First-principles data

formula; system; method; result
aqueous [Fe(C2H3N3)(H2O)5]³⁺; "octahedral, sextet, ligand bound by 1 ring N, protonated at ring N; ligand, in any protonation state: 1,2,4-triazole"; ωB97M-V/SMD//B3LYP-D4 with no outer waters; "Wiberg bond order between iron and the coordinated ring nitrogen 0.31; smallest WBI between Fe and a coordinated water molecule 0.24; maximum Fe–OH₂ Wiberg bond index 0.27"
aqueous species Fe(C3H4N2)(OH)(H2O)4²⁺; "octahedral, sextet, ligand bound by 1 ring N, protonated at ring N; ligand, in any protonation state: pyrazole"; ωB97M-V/SMD//B3LYP-D4 with no outer waters; "Wiberg bond order between iron and the coordinated ring nitrogen 0.30; WBO(Fe–OH) 0.70; smallest WBI between Fe and a coordinated water molecule 0.15; maximum Fe–OH₂ Wiberg bond index 0.21"
aqueous [Fe(C2H5N4)(OH)(H2O)4]³⁺ ion; "octahedral, sextet, ligand bound by 1 ring N, protonated at ring N ×2; ligand, in any protonation state: 3-amino-1,2,4-triazole"; ωB97M-V/SMD//B3LYP-D4 with no outer waters; "Wiberg bond order between iron and the coordinated ring nitrogen 0.26; WBO(Fe–OH) 0.69; smallest WBI between Fe and a coordinated water molecule 0.15; maximum Fe–OH₂ Wiberg bond index 0.22"
aqueous species Fe(CH3N5)(OH)(H2O)4²⁺; "octahedral, sextet, ligand bound by 1 ring N, protonated at ring N; ligand, in any protonation state: 5-aminotetrazolate"; ωB97M-V/SMD//B3LYP-D4 with no outer waters; "Wiberg bond order between iron and the coordinated ring nitrogen 0.28; WBO(Fe–OH) 0.67; smallest WBI between Fe and a coordinated water molecule 0.17; maximum Fe–OH₂ Wiberg bond index 0.22"